Computed values

- Mo [Im-3m], ordered alloy with Li on 1 of 16 Mo sites, neutral Mo15Li cell of symmetry Pm-3m, in tension along [100], other stresses relaxed: r2SCAN length of the most stretched Mo–Mo bond at 12.5% tensile strain 3.595 angstrom, length of the most stretched Mo–Mo bond at 13.9% tensile strain 3.648 angstrom, length of the most stretched Mo–Mo bond at 15% tensile strain 3.690 angstrom, length of the most stretched Mo–Mo bond at 16.2% tensile strain 3.737 angstrom, length of the most stretched Mo–Mo bond at 17.5% tensile strain 3.780 angstrom